DFT results

GGA-PBEsol predicts that tetragonal Rh2PdZn3 [#123] has a bulk elastic modulus of 189 GPa.